According to r²SCAN+rVV10, CsTa2V4Sb6 (space group #12) has a magnetic moment per atom of 0.00 Bohr magnetons per atom. At the r²SCAN level, PdRuO4 (space group #10) shows a magnetic moment per atom of 0.00 Bohr magnetons per atom. According to r²SCAN, KSc6Zr2N9 (space group #65) has a magnetic moment per atom of 0.00 Bohr magnetons per atom. At the r²SCAN level, wadeite-type Rb2SnSi3O9 shows a magnetic moment per atom of 0.00 Bohr magnetons per atom. At the r²SCAN level, ordered CsGa0.5Al0.5Se1.5S0.5 (space group #15) shows a magnetic moment per atom of 0.00 Bohr magnetons per atom. According to r²SCAN, Sr9Y2Bi2Se9 (space group #12) has a magnetic moment per atom of 0.00 Bohr magnetons per atom. According to r²SCAN, ordered TiGa0.5Al0.5 (space group #123) has a magnetic moment per atom of 0.00 Bohr magnetons per atom. According to r²SCAN, NbTc4Ge2 (space group #136) has a magnetic moment per atom of 0.00 Bohr magnetons per atom. According to r²SCAN+rVV10, HoHI2 (space group P63/mmc) (remark: 4f moments left out) has a magnetic moment per atom of 0.00 Bohr magnetons per atom. At the r²SCAN+rVV10 level, BaLa24As23 (space group #139) shows a magnetic moment per atom of 0.00 Bohr magnetons per atom. According to r²SCAN+rVV10, ZnGeO3 (space group #127) has a magnetic moment per atom of 0.00 Bohr magnetons per atom. According to r²SCAN, Sc2Zr3In10Pb5 (space group #22) has a magnetic moment per atom of 0.00 Bohr magnetons per atom. At the r²SCAN level, Ca4La5Ge10 (space group #65) shows a magnetic moment per atom of 0.00 Bohr magnetons per atom. At the r²SCAN+rVV10 level, Ca2La12PtTe13 (space group #148) shows a magnetic moment per atom of 0.00 Bohr magnetons per atom. At the r²SCAN level, Th4Ni3Ge (space group Pmm2) (remark: the magnetic order is undecided) shows a magnetic moment per atom of 0.18 Bohr magnetons per atom. At the r²SCAN level, Mg2S2Cl3 (space group P-1) shows a magnetic moment per atom of 0.00 Bohr magnetons per atom.